Simulation summary

atomic Cl adsorbed on Ru(0001), with a quarter layer of O in hcp hollows (2×2), coverage of 0.99 nm⁻² by vdW-DF2 → shortest bond from adsorbate Cl to surface Ru 2.61 Å
Cl* on clean RuO2(110), coverage of 0.85 nm⁻² by vdW-DF2 → shortest bond from adsorbate Cl to surface Ru 2.34 Å
adsorbed Si2Cl6 on clean RuAl(110), intact molecule, surface coverage 1.00 nm^-2 by rev-vdW-DF2 (remark: at best metastable, as a reacted form is lower in r2SCAN+rVV10) → shortest bond from adsorbate Cl to surface Ru 2.56 Å
adsorbed SiHCl3 on the Ru/Si-terminated (110) surface of CsCl-type RuSi by rev-vdW-DF2 (remark: some starts fell apart, so it may be short-lived) → shortest bond from adsorbate Cl to surface Ru 2.81 Å, longest Cl-Si bond length within the adsorbate 2.07 Å, Si-H bond length within the adsorbate 1.48 Å